crystal, space group, theory, remark, result, experiment
Nb4CoGe3, I4/mcm, DFT (r2SCAN), the magnetic order is undecided, largest atomic magnetic moment 1.74 μB; magnetic polarization J 0.00 T; absolute value of the spin polarization at E_F 0.0 %; E(lowest non-FM order) − E(FM) -2 meV per magnetic atom, -
tetragonal In3NbSiP, P4/nmm, "a learned potential, which relaxed it where DFT didn't", -, volume of the structure optimised with an ML potential alone 20.23 Å³ per atom; formation energy E_f from a purely MLIP-based relaxation -0.309 eV atom⁻¹; distance to the convex hull for the structure optimised solely with a machine-learnt potential 67 meV atom⁻¹, -
triclinic Zr3Y2O9, P1, DFT (r2SCAN), -, mean atomic volume 12.5 Å³ per atom, -
cubic RhMg2H6, Fm-3m, DFT (r2SCAN), -, bulk modulus K under hydrostatic loading 79 GPa; maximum zone-center phonon frequency without the nonanalytic correction 1825 cm⁻¹, -
L10 CdPd, -, DFT (r2SCAN), -, magnetic moment 0.00 μ_B/atom, -
cubic Mg3P2, -, hybrid DFT (HSE06), -, calculated E_g^dir 2.24 eV, band gap 1.6 eV (approximate value)
monoclinic NbBe7O9F, P2, DFT (r2SCAN), -, mean atomic volume 8.1 Å³ per atom, -
Li2CaBeN2, P-421m, DFT (r2SCAN), -, calculated VBM–CBM gap 2.31 eV, -